CsAuCl4 (C2/c): calculated and measured properties

Density: calculated: r2SCAN+rVV10 4.34 g/cm³; rev-vdW-DF2 4.17 g/cm³; HSE06 3.742 g/cm³ | expt.: 4.118 g/cm³ (monoclinic)